Calculated properties

| Crystal | Symmetry | Case | expt. | Functional | Remark | Result |
|---|---|---|---|---|---|---|
| GeGaSbSe | P3m1, #156 | - | - | r2SCAN+D3(BJ) | - | hole mass (harmonic mean over directions) 0.244 m_e |
| In2Cu2Co2TiZr | P-4m2, #115 | - | - | DFT-LDA | - | density of states within about 0.2 eV of the Fermi level 0.934 states/eV per atom |
| AgIrY2C | P4/mmm, #123 | - | - | PET-OMat-S (machine-learned potential) | - | volume 19.5 Å³ per atom |
| PbSn2Se2Te | P3m1 | - | - | rev-vdW-DF2 | - | volume 30.8 Å³ per atom |
| RuLaCa2O6 | P-1, #2 | lattice fixed to that of Ba2LaRuO6 | - | hybrid DFT (HSE06) | doubtful: the cells may differ in a second way, such as a distortion that only some of them made, so their differences needn't come from the stated change | calculated band gap 2.50 eV |
| In3AlAs2Sb2 | P3m1 | at 6 GPa | - | DFT (PBEsol) | - | volume 27.1 Å³ per atom |
| beryllium silicon nitride (BeSiN2) | I-42d, #122 | - | BeSiN2 (wurtzite, P63mc): density 3.12 g/cm³ (pycnometric) | DFT (r2SCAN) | - | density 3.132 g/cm³; mean distance to the nearest neighbour 1.714 Å; lattice constant a 6.952 Å; lattice constant c 5.714 Å; mean distance from Si to its 2 nearest neighbours 1.730 Å |
| AlAg5 | P4/mmm, #123 | ε = +1.5% along [100], all other strain components zero | - | PET-OMAD-S (machine-learned potential) | - | lowest optical phonon at the zone centre (negative if imaginary) 54.71 cm⁻¹ |